First-principles data

amorphous In-Zn-O with In:Zn = 2:1, O atom (bonded to 2 In and 1 Zn at 1.95 to 2.16 Å), quenched, defect-free, sample ID 1 by r2SCAN with semicore states (remark: such values missed their lab check; a learned potential made the glass) => nuclear quadrupole coupling constant C_Q of ¹⁷O 4.96 MHz
amorphous SiO2 surface with 4.1 OH groups per nm², band of the bend of OH bonded to Si (2 modes per cell) at the reacting site after the step O-H* + Si(nPr)(OMe)3 → O-Si(nPr)(OMe)2* + MeOH, 1.5 nm² supercell by r2SCAN+rVV10 (remark: not checked against measurements; one small patch, and a learned potential made the glass; the product may have lower forms) => out-of-plane IR intensity per cell 37 km/mol
the reaction AlF* → Al* + F* on W(110) by rev-vdW-DF2 => length of the breaking Al-F bond in the transition state 2.63 angstrom, modulus of the imaginary harmonic frequency of the transition structure on a rigid slab 102 1/cm, Q_ads^TS (Bader, net) 0.09 e, ZPE correction to the forward barrier -0.02 eV
electron-attachment-induced fragmentation of gaseous Sr(OH) into OH⁻ and a neutral strontium atom by ωB97M-V//ωB97X-D3(BJ) (remark: not checked against measurements) => thermochemical onset at 0 K 2.23 eV